Calculated properties

Bi2NaSb3O11 (Pn-3) by DFT (r2SCAN) => density-of-states mass of conduction electrons 1.9 m_0, N_C (300 K) 6.8e+19 cm⁻³, CB1–CB2 separation 0.33 eV, hole mass 14 m_0, m*_DOS,h 13 m_0, effective valence band density of states (300 K) 1.2e+21 cm⁻³